{"formula": "the reaction Ru(Me-amd)2(CO)2* → Ru(Me-amd)(CO)2* + Me-amd* on Ru(0001) precovered with 4.4 C2H5 per nm²", "case": "1.59 nm² cell, Me-amd: N,N'-dimethylacetamidinate", "xc": "rev-vdW-DF2", "remark": "this method missed its lab check on clean surfaces' barriers; the layer rearranges into a higher form than its reference, and a lower one may exist; the search may have missed a lower arrangement of the layer; the clean surface was searched harder than the layer; DFT didn't follow the whole path; it binds differently on the clean surface", "change in transition-state energy from the clean surface, with both energies relative to the gas [eV]": 2.88}